Simulation summary

Task: estimate the r2SCAN+U result for monoclinic Ti$_3$V$_2$O$_{11}$ (space group C2/c).
Answer: mass per unit volume 4.23 g/cc and decomposition energy (negative if stable) 53 meV atom⁻¹

Task: estimate the r2SCAN result for ZrTi2Nb4In (space group P4/mmm).
Answer: mass per unit volume 7.45 g/cc, decomposition energy (negative if stable) 31 meV atom⁻¹, cohesive energy 5.48 eV per atom and density of states at the Fermi level 1.14 per eV per atom

Task: estimate the rev-vdW-DF2 result for rhombohedral PbSe (space group R-3m).
Answer: mass per unit volume 7.48 g/cc, decomposition energy (negative if stable) 227 meV atom⁻¹ and density of states at the Fermi level 0.01 per eV per atom
Experiment gives PbSe (Fm-3m) a density of 8.1 g/cm³ (300 K).

Task: estimate the r2SCAN result for triclinic Tl$_2$Ba$_2$Bi$_2$Mg$_{11}$F$_{34}$ (space group P-1).
Answer: mass per unit volume 5.06 g/cc, decomposition energy (negative if stable) 30 meV atom⁻¹ and cohesive energy 4.72 eV per atom

Task: estimate the r2SCAN result for B2 HfOs.
Answer: mass per unit volume 17.93 g/cc, decomposition energy (negative if stable) -236 meV atom⁻¹, cohesive energy 8.01 eV per atom and density of states at the Fermi level 0.13 per eV per atom

Task: estimate the r2SCAN+U result for tetragonal CrTaO$_4$ (space group P4$_2$/n).
Answer: mass per unit volume 6.08 g/cc and decomposition energy (negative if stable) 98 meV atom⁻¹

Q: What does r2SCAN+rVV10 give for trigonal GaSCl (space group P3m1)?
A: The mass per unit volume is 3.26 g/cc, the decomposition energy (negative if stable) is -29 meV atom⁻¹ and the cohesive energy is 3.56 eV per atom.

Q: What does r2SCAN give for Ba3InP3 (space group Pnma)?
A: The mass per unit volume is 4.62 g/cc, the decomposition energy (negative if stable) is -32 meV atom⁻¹ and the cohesive energy is 3.82 eV per atom.

Task: estimate the r2SCAN result for orthorhombic Sr$_2$Si$_5$N$_8$ (space group Pmn2$_1$).
Answer: mass per unit volume 3.90 g/cc, decomposition energy (negative if stable) -48 meV atom⁻¹ and cohesive energy 5.74 eV per atom

Task: estimate the r2SCAN result for orthorhombic SnMoO$_4$ (space group Pnna).
Answer: mass per unit volume 5.54 g/cc, decomposition energy (negative if stable) 116 meV atom⁻¹ and cohesive energy 5.25 eV per atom

Q: What does r2SCAN+rVV10 give for cubic CuS (space group F-43m) (without spin polarization)?
A: The mass per unit volume is 4.67 g/cc, the cohesive energy is 3.88 eV per atom and the density of states at the Fermi level is 0.806 per eV per atom.
Experiment gives CuS (P63/mmc) a cohesive energy of 670.2 kJ/mol, or 3.473 eV per atom (standard enthalpy of atomisation at 298 K). Experiment gives CuS (hexagonal, P63/mmc) a density of 4.6 g/cm³ (298 K).

Q: What does r2SCAN give for rhombohedral CoBe$_6$ (space group R-3)?
A: The mass per unit volume is 3.25 g/cc, the cohesive energy is 3.99 eV per atom and the density of states at the Fermi level is 0.233 per eV per atom.

Q: What does PBEsol give for monoclinic AlSi$_2$ON$_3$ (space group P2$_1$/m)?
A: The mass per unit volume is 3.08 g/cc and the decomposition energy (negative if stable) is 75 meV atom⁻¹.
Measurements on AlSi2ON3 (β, P63/m) find a density of 3.112 g/cm³ (calculated from lattice parameters).

Q: What does r2SCAN+rVV10 give for monoclinic (NO)(CO$_2$)(BF$_4$) (space group P2$_1$/m)?
A: The mass per unit volume is 2.25 g/cc, the decomposition energy (negative if stable) is 19 meV atom⁻¹ and the cohesive energy is 4.90 eV per atom.

Q: What does optB86b-vdW give for orthorhombic MgTeSe (space group Pmn2$_1$)?
A: The mass per unit volume is 4.82 g/cc and the decomposition energy (negative if stable) is 177 meV atom⁻¹.

Task: estimate the r2SCAN result for orthorhombic WFe$_2$B$_2$ (space group Cmmm).
Answer: mass per unit volume 10.97 g/cc, decomposition energy (negative if stable) 167 meV atom⁻¹, cohesive energy 6.09 eV per atom and density of states at the Fermi level 0.41 per eV per atom

Q: What does r2SCAN+D4 give for Cd3Se4 (space group P-421m)?
A: The mass per unit volume is 5.80 g/cc and the decomposition energy (negative if stable) is 71 meV atom⁻¹.

Q: What does r2SCAN give for Sc2TcRu (space group Fm-3m)?
A: The mass per unit volume is 7.22 g/cc, the decomposition energy (negative if stable) is 213 meV atom⁻¹ and the density of states at the Fermi level is 1.16 per eV per atom.

Task: estimate the r2SCAN+rVV10 result for hexagonal HfCl$_2$ (space group P6$_3$/mmc).
Answer: mass per unit volume 6.66 g/cc, decomposition energy (negative if stable) 15 meV atom⁻¹ and cohesive energy 4.97 eV per atom

Task: estimate the r2SCAN result for cubic Mn$_2$CoNi (space group Fm-3m).
Answer: mass per unit volume 7.89 g/cc, decomposition energy (negative if stable) 10 meV atom⁻¹, cohesive energy 4.21 eV per atom and density of states at the Fermi level 0.42 per eV per atom

Task: estimate the r2SCAN result for tetragonal CaPd$_6$CdC (space group P4mm).
Answer: mass per unit volume 9.57 g/cc, cohesive energy 4.23 eV per atom and density of states at the Fermi level 0.246 per eV per atom

Task: estimate the r2SCAN result for monoclinic Ni$_8$Ge$_3$O$_{12}$(AsO$_4$) (space group Pm).
Answer: mass per unit volume 6.02 g/cc, decomposition energy (negative if stable) 42 meV atom⁻¹ and cohesive energy 4.87 eV per atom

Q: What does r2SCAN give for monoclinic La$_2$Ti$_2$O$_7$?
A: The mass per unit volume is 5.76 g/cc, the decomposition energy (negative if stable) is -27 meV atom⁻¹ and the cohesive energy is 7.01 eV per atom.
As measured, it has a density of 5.78 g/cm³ (monoclinic layered perovskite, theoretical density from unit cell).

Q: What does r2SCAN give for monoclinic FeTi$_6$SbO$_{16}$ (space group C2/m)?
A: The mass per unit volume is 4.72 g/cc, the decomposition energy (negative if stable) is 12 meV atom⁻¹ and the cohesive energy is 6.25 eV per atom.

Task: estimate the PBEsol result for Nb3Ga (space group Cmcm).
Answer: mass per unit volume 8.63 g/cc, decomposition energy (negative if stable) 24 meV atom⁻¹ and density of states at the Fermi level 0.51 per eV per atom

Task: estimate the r2SCAN+U result for monoclinic Ba$_8$Fe$_7$GaSi$_4$O$_{28}$ (space group P2).
Answer: mass per unit volume 4.63 g/cc and decomposition energy (negative if stable) 30 meV atom⁻¹

Task: estimate the r2SCAN+U result for PbMnO3 (space group P63/mmc).
Answer: mass per unit volume 8.57 g/cc and decomposition energy (negative if stable) 88 meV atom⁻¹

Task: estimate the r2SCAN result for orthorhombic Ca$_2$Pb (space group Pnma).
Answer: mass per unit volume 4.88 g/cc, decomposition energy (negative if stable) -88 meV atom⁻¹ and cohesive energy 3.05 eV per atom

Q: What does vdW-DF3-opt2 give for monoclinic Y$_2$BC (space group C2/m)?
A: The mass per unit volume is 4.52 g/cc, the decomposition energy (negative if stable) is 5 meV atom⁻¹ and the density of states at the Fermi level is 0.45 per eV per atom.

Q: What does r2SCAN+rVV10 give for GaGe2SbTe6 (space group P312)?
A: The mass per unit volume is 5.84 g/cc, the decomposition energy (negative if stable) is 35 meV atom⁻¹ and the cohesive energy is 3.03 eV per atom.

Q: What does r2SCAN give for monoclinic Se$_2$S (space group C2)?
A: The mass per unit volume is 3.67 g/cc, the decomposition energy (negative if stable) is 36 meV atom⁻¹ and the cohesive energy is 2.63 eV per atom.

Q: What does r2SCAN give for Tc9Ni (space group P21/m)?
A: The mass per unit volume is 11.31 g/cc, the decomposition energy (negative if stable) is 9 meV atom⁻¹ and the density of states at the Fermi level is 0.82 per eV per atom.